First-principles data

crystal & space group & system & method & result \\
\hline
YCuTe2 & P2/m & - & DFT (r2SCAN) & lattice thermal conductivity in its best direction at 300 K by the Boltzmann equation in r2SCAN 2.38 W/(m K) \\
Na2Sr2Si5O13 & P-1 & temperature: 300 & DFT (r2SCAN) & lattice thermal conductivity in its best direction at 300 K by the Boltzmann equation in r2SCAN 2.02 W/(m K); mean lattice thermal conductivity with one isotope of each element at 300 K by the Boltzmann equation in r2SCAN 1.60 W/(m K); share of the heat-carrying phonons' scattering that is by four-phonon collisions at 300 K by the Boltzmann equation in r2SCAN 23.0 %; free path beyond which half of the heat is carried at 300 K by the Boltzmann equation in r2SCAN 5.1 nm; lattice thermal conductivity along a at 300 K by the Boltzmann equation in r2SCAN 2.01 W/(m K); lattice thermal conductivity along b at 300 K by the Boltzmann equation in r2SCAN 1.20 W/(m K) \\